r²SCAN on r²SCAN+rVV10 geometries run on bare β-Ga2O3(010), Mo atom (bonded to 6 C, and to Ga of the surface) of intact adsorbed Mo(CO)6, coverage 0.73 per nm² (remark: the surface is metastable, as it has a lower form) finished: net Bader charge of the molybdenum atom in the ground state = 1.34 e, Bader atomic charge q(Mo) in the core-hole final state, hole charge counted = 1.02 e, adsorbate's uptake of Bader electrons in response to core ionisation (overstates the charge transfer) = 0.29
binary-encounter-Bethe (BEB) theory on G0W0 levels//ωB97X-D3(BJ) run on gaseous LaH(iPr)2, name: hydridodiisopropyllanthanum (remark: not checked against measurements) finished: kiz (Maxwellian, Te = 2 eV) = 2.2e-15 m³/s, kiz (Maxwellian, Te = 3 eV) = 1.1e-14 m³/s, kiz (Maxwellian, Te = 5 eV) = 5.3e-14 m³/s, kiz (Maxwellian, Te = 10 eV) = 2.2e-13 m³/s
r²SCAN+rVV10 with HSE06 band edges run on Ge4SeS3 in P-1, Zr on Ge's site, an ordered alloy, on the 2i site with 2 S + 1 Se neighbours at a mean 2.48 Å (remark: such peaks were too low in GaN) finished: emission peak energy for radiative electron capture in charge state +2 = 0.76 eV
r²SCAN-D4//ωB97X-D3(BJ) run on the product complex of the gas-phase ligand exchange Ti(C2H5)Cl3 + Zn(C2H5)2 → Ti(C2H5)2Cl2 + Zn(C2H5)Cl, singlet (remark: not checked against measurements) finished: ΔH(298 K) relative to separated reactants = -37.6 kJ mol⁻¹
DFT-HSE06 run on an O vacancy with added 2 H near the interface of amorphous HfO2 on amorphous SiO2, 5.5 Å into the amorphous SiO2 from interface 1 (remark: one site in one model; the passivant doesn't stay bonded at the defect; its depth differs with its charge) finished: net spin magnetic moment in charge state +3 = 1 μ_B, largest atomic Hirshfeld spin population, on Si, charge state +3 = 0.54 μ_B
one-shot HSE06 on r²SCAN+rVV10 orbitals and geometries run on a free-standing (101) film of 6 cation layers cut from anatase (I41/amd) TiO2, 2×1 cell, bare, doped with 2 Sc for Ti and 1 O vacancy per 39 Å² cell, dopants in the outermost cation layer (remark: the same calculation in r2SCAN+rVV10 missed its lab check) finished: dopant segregation energy referenced to the mid-film site, negative when segregation is favored = 0.106 eV per Sc
HISS + transition-state theory with a kT/h prefactor run on Ga dangling bond with two As and one O back-bond near the Al₂O₃/cation-terminated In₀.₅Ga₀.₅As(001) interface, 0.5 Å into the In0.5Ga0.5As from interface 1, the upper cation-terminated (001) face of In0.5Ga0.5As against Al2O3, total charge 0, reaction: among the atoms of Ga• + HCl, a step that breaks As-In, In-O, O-Al and Cl-H and forms In-O, In-Cl, Ga-H and Al-O (remark: one path at one site in one model; a more direct path may be much lower; not checked against measurements) finished: log10 kr (s⁻¹, ZPE-corrected, T = 125 °C) = 0.8, log10 kr (s⁻¹, ZPE-corrected, T = 400 °C) = 6.0
ωB97M-V//r²SCAN+rVV10 run on N2 adsorbed on fluorinated rutile TiO2(110), with 5.2 terminal F and 5.2 bridging F per nm², coverage 0.87 per nm², intact (remark: not checked against measurements; depends on the slab's thickness; the surface is metastable, as it has a lower form) finished: ΔE_ads (negative means binding) = -0.13 eV
r²SCAN+rVV10 run on clean InN(10-10), neutral Sn atom on In's site, 1.61 nm² cell finished: average Sn–host bond length in the topmost atomic layer = 2.10 Å, average bond distance ⟨r⟩ to the surrounding host atoms for Sn in the second atomic plane = 2.07 Å, average Sn–host bond length for Sn in the third atomic layer = 2.09 Å, d̄_Sn-host, fourth atomic layer = 2.08 Å, average Sn–host bond length for Sn in the sixth atomic layer = 2.08 Å
DFT-r2SCAN run on diffusion of Nb along the (112̄2)[11̄00] symmetric tilt GB in hcp Ru (remark: this method missed its lab check) finished: activation energy for diffusion along [11̄00] (including any defect formation energy) = 4.21 eV, activation energy for diffusion along [112̄3̄] (including any defect formation energy) = 3.67 eV, activation energy in the easiest direction minus the bulk value = -1.39 eV, activation enthalpy of s·δ·Dgb relative to volume diffusion, lowest-energy direction = -1.74 eV
DFT-PBEsol run on perovskite CaTiO₃ with 1 K at Ca sites and 1 Nb at Ti sites among 8 formula units, one quasi-random cell, stress-free, space group P1, pseudocubic axes a ≤ b ≤ c (remark: not checked against measurements; the perovskite cell's tilts and polarity may come from its cation order; includes local shifts around the defects) finished: average a-axis polar displacement of titanium atoms = 0.022 Å, site-averaged Ti polar displacement δb = 0.043 Å, c component of the average Ti polar displacement = 0.076 Å
r²SCAN with HSE06 band edges run on t-HfO₂, Ir atom occupying a Hf lattice site (remark: spin-orbit coupling matters here, and is left out; less sure for a partly filled d or f shell; an unsure finite-size correction; the host's gap may be too narrow) finished: transition level ε(7+/6+) measured from the VBM = 0.97 eV, transition level ε(7+/6+) measured down from the CBM = 5.40 eV
rev-vdW-DF2 run on boron incorporated at one lattice site of the silicon plane that terminates the (112) surface of tetragonal WSi₂, B relaxes off the site finished: B–W nearest-neighbour distance = 2.45 Å
HISS + transition-state theory with a kT/h prefactor run on a Si dangling bond (backed by three C) near the interface of Al2O3 on 4H-SiC(0001), 0.9 Å into the 4H-SiC from interface 1, the Si face, (0001), of 4H-SiC against Al2O3, total charge 0, reaction: Si-H + H′2 → Si-H′ + HH′ (remark: one path at one site in one model; the same calculation in HSE06 missed its lab check) finished: log10 of the ZPE-corrected forward rate constant in s⁻¹ at 125 °C = -12.0, log10 of the ZPE-corrected forward rate constant in s⁻¹ at 400 °C = -1.6, log10 kr (s⁻¹, ZPE-corrected, T = 125 °C) = -11.7, log10 kr (s⁻¹, ZPE-corrected, T = 400 °C) = -1.4
DFT-r2SCAN run on a-GaZnO (Ga:Zn = 1:2), O atom (bonded to 1 Ga and 3 Zn at 1.87 to 2.13 Å) (the higher in coupling of 2 such), defect-free, quenched sample 7 (remark: such values missed their lab check; a learned potential made the glass) finished: ¹⁷O quadrupolar coupling constant C_Q = 3.64 MHz, ηQ = 0.39
r²SCAN+rVV10 run on amorphous organosilicate dielectric (SiCOH) with a CH₂ bridge fraction of 0.25 (model composition Si₃₂C₁₆O₄₈H₃₂), reaction Si-C + HBr → Si-Br + H-C of one molecule with one Si-C bond, at one 1.87 Å bond picked for a low product, with the attacked Si bonded to 2 O and 2 C, and the leaving C to 2 H and 2 Si at angles of 103°, 114° and 116° to the bond (remark: this method missed its lab check on reaction energies; the glass is a bond-switching model) finished: ΔG of reaction at 25 °C, 1 bar per gas = -0.54 eV, ΔG of reaction at 400 °C, 1 bar per gas = 0.02 eV, ΔG of reaction at 900 °C, 1 bar per gas = 0.73 eV
TASK run on interstitial N atom in the vicinity of the SiO₂/Si₃N₄ interface, 1.7 Å into the amorphous SiO2 from interface 1, bonded to 3 Si at charge +1, bonded to 2 Si at charge -3 (remark: one site in one model; includes a wider rearrangement of the stack; the defect moves or rebonds away from this site; not converged with the cell's size; its depth differs with its charge; the same calculation in HSE06 missed its lab check) finished: effective U for charge state 0 = 1.28 eV, effective U for charge state -1 = 0.19 eV, effective U for charge state -2 = 0.45 eV
PBEsol ΔSCF on r²SCAN geometries run on 4H-SiC in P6₃mc, complex formed by a Ga atom occupying a Si lattice site and a F atom occupying a C lattice site, 4H polytype, charge +2, on the Si site with 4 C at 1.89 to 1.90 Å and the C site with 4 Si at 1.89 Å, atom: C with 3 Si at 1.85 to 1.88 Å and 1 Ga at 1.93 Å, 1.9 Å from the defect (remark: such values missed their lab check) finished: C 1s core-level shift relative to the same site in the perfect crystal = 0.47 eV, ΔEB(C 1s) relative to the perfect-crystal C site average = 0.49 eV
r²SCAN+rVV10 run on clean Ir(111), band of the scissor of CH2 bonded to C and Ir (one mode per cell) at the reacting site before the step ZnEt* → Zn* + Et* (earlier: ZnEt2 dissociates at its bond to Et), 1.0 nm² cell (remark: such values missed their lab check in r2SCAN+rVV10; noisy force constants) finished: harmonic vibrational wavenumber ν̃ = 1425 cm⁻¹
LAK on r²SCAN geometries run on amorphous phase of In-Ga-Zn-O with 5:1:6 cation stoichiometry, O atom (bonded to 3 In and 1 Zn; 2.81 Å from the defect) at interstitial H (charge +1; as a hydroxyl; nearest metals Zn at 2.2 Å, In at 2.5 Å, Zn at 2.5 Å, In at 2.5 Å and In at 2.6 Å) (remark: such values missed their lab check; a learned potential made the glass) finished: ¹⁷O quadrupolar coupling constant C_Q = 1.44 MHz
TASK run on B on Si's site with added H near the interface of pseudomorphic Si0.75Ge0.25 on Si(001), 7.6 Å into the Si0.75Ge0.25 from interface 1 (remark: one site in one model; a metastable level in HSE06; the passivant doesn't stay bonded at the defect; the same calculation in HSE06 missed its lab check) finished: -1/-2 CTL relative to the Si₀.₇₅Ge₀.₂₅ VBM = 0.29 eV
HSE06 on r²SCAN geometries run on Si₃Ge (P-4m2) with a substitutional Cd concentration of 7.5×10²⁰/cm³ (6.25% of Ge lattice sites), ordered alloy, periodic array of neutral dopants, at the undoped r2SCAN lattice, no spin-orbit coupling (remark: not checked against measurements; its carriers are neither clearly free nor bound; the valence band edge is ill-defined) finished: theoretical first moment of the lowest minority-spin in-gap impurity band above the VBM = 0.14 eV, theoretical low-energy edge of the first minority-channel impurity band in the forbidden gap, referenced to the valence band edge = 0.02 eV, theoretical maximum energy of the lowest minority-spin defect band in the gap above the valence band edge = 0.54 eV, occupation of the lowest in-gap minority-spin impurity band = 58 %, share on Cd of the lowest minority-spin impurity band in the gap = 17 %, projected weight on the cadmium dopant's neighbours of the lowest minority-spin impurity band in the band gap = 28 %
optB86b-vdW run on SnSSe (Se-Sn-S from the bottom) on SnS₂ bilayer midway between AbC AbC and AbC BcA stacking, sites lettered from the bottom, anions in capitals, strained to a common lattice (remark: not checked against measurements; sensitive to the choice of valence shells) finished: interlayer sliding energy measured from the AbC AbC registry = 25.82 meV per unit cell, vdW gap d_vdW (atomic plane to atomic plane) = 3.159 Å
PBEsol ΔSCF on r²SCAN+rVV10 geometries run on hydroxylated hexagonal La₂O₃(0001) with a surface OH concentration of 10.0 × 10¹⁴ cm⁻², N atom (in C6H18N3Zr; bonded to 2 C and Zr; accepting an H bond from O; one of 3 alike) of the adsorbed product of the step O-H* + Zr(NMe2)4 → O-Zr(NMe2)3* + HNMe2, coverage 0.83 per nm² (remark: its lab check passed, but had no case like this; one of several forms of this termination; the surface is metastable, as it has a lower form; the product may have lower forms; a little less sure, as it converged slowly) finished: EB(N 1s) (adsorbate-free surface E_vac = 0, calibrated to one experimental line) = 401.08 eV
r²SCAN ΔSCF on r²SCAN+rVV10 geometries run on MgO(111) after surface hydroxylation, with 13.1 OH/nm² in bridging positions, surface O atom (bonded to 2 H and 3 Mg; donating an H bond to F, donating an H bond to O; 0.2 Å above the adsorbate-free surface's top heavy atom) beside intact adsorbed WF6, coverage 1.09 per nm² (remark: its lab check passed, but had no case like this; at best metastable, as a reacted form is lower; a bond of the surface opens) finished: EB(O 1s) (adsorbate-free surface E_vac = 0, calibrated to one experimental line) = 536.36 eV, O 1s core-level shift with respect to the substrate line = 4.13 eV, O 1s BE shift from the substrate line (initial-state part only) = 3.12 eV, core-hole screening contribution to the O 1s BE shift relative to the substrate signal = 1.01 eV
RPBE run on one adsorbed Mo atom on a (111)-oriented Al substrate compressed by 1.5% along both in-plane directions (remark: not checked against measurements; functionals disagree on its spin) finished: ΔE_hop, easy direction = 0.158 eV, adatom–substrate atom exchange barrier = 0.512 eV
HSE06 ΔSCF on r²SCAN geometries run on amorphous phase of In-Ga-Zn-O with 10:1:1 cation stoichiometry, O atom (neighbours Ga at 1.90 Å (which has 4 O), In at 2.15 Å (5 O), In at 2.17 Å (5 O)), defect-free, quenched sample 7 (remark: not checked against measurements; a learned potential made the glass) finished: O 1s core-level binding energy shift relative to the O average in the defect-free film = 0.20 eV
LAK on r²SCAN geometries run on amorphous In-Ga-Zn oxide (In:Ga:Zn = 4:1:1), O atom (bonded to 4 In; 3.46 Å from the defect) at interstitial H (charge +1; as a hydroxyl; nearest metals In at 2.4 Å, In at 2.6 Å, In at 2.7 Å, Ga at 2.8 Å and Ga at 2.8 Å) (remark: such values missed their lab check; a learned potential made the glass; includes a lasting rearrangement of the glass) finished: ¹⁷O quadrupolar coupling constant C_Q = -1.64 MHz
PBEsol on r²SCAN geometries run on Al₂Pt in Fm3̄m, Ta atom occupying a Pt lattice site (remark: not checked against measurements) finished: dissolution energy of Ta with elemental bulk Ta and Pt as reference states = 5.03 eV
RPBE on rescaled r²SCAN geometries run on ZrSi2 in Cmcm, free-standing 0.84 nm diameter [001] nanowire, 12 atoms per repeat, as Zr4Si8, 300 K, current along the wire (remark: not checked against measurements) finished: Sharvin conductance = 2.83 G₀, area-specific ballistic conductance G_bal/A = 0.395 ×10¹⁵ S/m², ballistic conductance per unit area relative to bulk = 1.04, conductivity relative to bulk at the same constant relaxation time = 0.462, majority-spin ballistic conductance fraction G_maj/(G_maj + G_min) = 52 %
HSE06//r²SCAN+rVV10 run on single O atom adsorbed on clean GaAs(110) (remark: the same calculation in r2SCAN+rVV10 missed its lab check on barriers; the saddle lies beneath the surface) finished: ΔE_hop, easy direction = 2.288 eV, Ed (hopping, second easiest direction) = 2.345 eV
DFT-HSE06 run on diamond (C), complex formed by a substitutional B dopant and a substitutional Al dopant, charge +1, spin 1/2, about Cs symmetry, nucleus: C with 4 C at 1.53 to 1.55 Å, 2.37 Å from the atom with the most spin (remark: probably depends on the cell's size) finished: smallest-magnitude principal value of the ¹³C hyperfine tensor = 5.74 MHz, middle principal component of the carbon-13 HFC tensor (ordered by magnitude) = 6.07 MHz, ¹³C hyperfine principal value Azz (largest in magnitude) = 20.2 MHz, core contribution to A_iso(¹³C) = -5.08 MHz